{"formula": "a regular Si-O bond near the interface of HfO2/SiO2 on Si(110)", "case": "1.0 Å into the amorphous SiO2 from interface 1, the upper (110) face of Si against SiO2, total charge 0, reaction: among the atoms of Si-O + H2, a step that breaks H-H and forms O-H and Si-H", "xc": "HISS", "remark": "one path at one site in one model; may include a change elsewhere in the stack; the reactants have a lower arrangement; not checked against measurements", "energy of reaction (final minus initial state) [eV]": 0.98}
{"formula": "an O vacancy near the interface of amorphous HfO2 on amorphous SiO2", "case": "0.6 Å into the amorphous HfO2 from interface 2, total charge +2, reaction: H in the O vacancy + H on a nearby anion → the vacancy + H2", "xc": "HISS", "remark": "one path at one site in one model; may include a change elsewhere in the stack; the reactants have a lower arrangement; the products have a lower arrangement; not checked against measurements", "energy of reaction (final minus initial state) [eV]": 0.27}